GGA-PBEsol gives V_B^× in AlB2-type hafnium diboride [#191] (24 atoms/cell) a mean outward shift of the defect site's first shell of neighbours of 0.041 Å and a largest shift of a host atom of 0.041 Å.
GGA-PBE predicts that Te_C^× in Zn5C2Te [#157] (-2% biaxial strain in the (0001) plane of the ordered structure, 24-atom supercell) has a mean outward shift of the defect site's first shell of neighbours of 0.440 Å and a largest shift of a host atom of 1.111 Å.
PBE+D3(BJ) predicts that V_Se^× in Nb2S3Se [#156] (24 atoms/cell) has a mean outward shift of the defect site's first shell of neighbours of 0.141 Å and a largest shift of a host atom of 0.379 Å.
GGA-PBE predicts that Si_Pd^× in PtPdSi2 [#26] (-2% biaxial strain in the (001) plane of the ordered structure, 32-atom supercell) has a mean outward shift of the defect site's first shell of neighbours of 0.001 Å and a largest shift of a host atom of 0.211 Å.